## Cd3SeTe2 [Pmm2, No. 25]
PET-MAD-S 1.6 (machine-learned potential) results
formation energy: -0.6 eV per atom

## Al4GaN5 [R-3m]
r²SCAN results
formation energy: -1.2 eV per atom

## lanthanum rhodium copper carbide La2RhCuC [P4/mmm, No. 123]
r²SCAN+D3(BJ)+SOC results
formation energy: -0.3 eV per atom

## SnGe2S6 [Fdd2, No. 43]
GGA-PBEsol results
formation energy: -0.3 eV per atom

## Nb6RuSn intermetallic [Pm-3, No. 200]
r²SCAN+SOC results
formation energy: -0.2 eV per atom

## CuSrAsF [P4/nmm, No. 129]
GGA-PBEsol results
formation energy: -1.8 eV per atom

## Ti2NbAl2 [Amm2]
AM05 results
remark: doubtful: it includes the strain energy of another functional's geometry
formation energy: -0.2 eV per atom

## SnWS4 [R3m]
r²SCAN+rVV10 results
formation energy: -0.5 eV per atom